| Formula | Space group | Case | Method | Result |
|---|---|---|---|---|
| hexagonal LaHBr2 | P63/mmc | - | r2SCAN+D3 | cell volume per atom 25.6 Å3/atom |
| tetragonal BaZnBr4 | I41/a | gap: HSE06, wavelength: 589, thickness: 500 | r2SCAN with independent particles and HSE06's gap, at long wavelengths | static refractive index in the independent-particle approximation 1.84; long-wavelength birefringence in the independent-particle approximation 0.011 |